DFT (r2SCAN) run on LiMg4Ru2H13 (P63/mmc) (remark: has imaginary modes) finished: electronic permittivity = 4.27, refractive index = 2.07, birefringence = 0.120, reflectance below the gap = 0.121, electronic polarisability = 21.5 Å³ per formula unit, highest polar longitudinal frequency = 1998 cm-1
hybrid DFT (HSE06) run on BaCu2SiS4 (I222) finished: electronic permittivity = 5.08, refractive index = 2.25, birefringence = 0.099, reflectance below the gap = 0.149, electronic polarisability = 24.6 Å³ per formula unit
hybrid DFT (HSE06) run on Ba3SrP2N6 (P-3m1) finished: electronic permittivity = 4.19, refractive index = 2.05, birefringence = 0.231, reflectance below the gap = 0.118, electronic polarisability = 28.6 Å³ per formula unit
hybrid DFT (HSE06) run on Ni4Mo4O17(O2) (P1) finished: electronic permittivity = 3.35, refractive index = 1.83, birefringence = 0.063, reflectance below the gap = 0.086, electronic polarisability = 42.7 Å³ per formula unit